We ran hybrid DFT (HSE06) on Sb2SO6 [No. 15] (-2.25% biaxial strain in the (010) plane, other dimensions held) and found that its calculated band-gap energy is 4.26 eV.
We ran PBEsol+D3(BJ)+SOC on Al2In2PSb2As [No. 25] and found that its calculated band-gap energy is 0.23 eV.
When MgTi2Ir [Fm-3m] (on the lattice of MgSc2Ir) is calculated with hybrid DFT (HSE06), the calculated band-gap energy is 0.00 eV.
We ran r²SCAN+rVV10 on ThCr2Si2-type Co2SrSi2 [No. 139] (+1% biaxial strain in the (001) plane) and found that its calculated band-gap energy is 0.00 eV.
We ran DFT (PBEsol) on MgGe2HgTe4 [No. 10] and found that its calculated band-gap energy is 0.00 eV.
When CaK2I3Br [No. 8] is calculated with evGW@r²SCAN, the calculated band-gap energy is 6.67 eV.
We ran HSE06+D3(BJ) on ordered InSe0.5S0.5 [No. 8] (-1% uniaxial strain along [010]) and found that its calculated band-gap energy is 1.91 eV.
When Sc2MgN [No. 194] is calculated with hybrid DFT (HSE06), the calculated band-gap energy is 0.00 eV.